Calculated properties

[HSE06] near-interfacial V_O in an amorphous SiO2/InGaZnO4 bilayer, both layers amorphous, 1.3 Å into the amorphous InGaZnO4 from interface 1, at a site bonded to 1 Ga + 2 In (remark: one site in one model; one charge is only metastable; the glass itself may hold the carrier; not converged with the cell's size; a lower structure may be missing; this method missed its lab check): E(+2/+1) − E_V, with E_V of amorphous InGaZnO4 = 3.45 eV, E_C − E_t (+2/+1, a-InGaZnO4) = -0.83 eV, E(+2/+1) − E_V, with E_V of amorphous SiO2 = 3.82 eV, E_C − E_t (+2/+1, a-SiO2) = 3.65 eV, E(+2/0) − E_V, with E_V of amorphous InGaZnO4 = 2.80 eV, E_C − E_t (+2/0, a-InGaZnO4) = -0.17 eV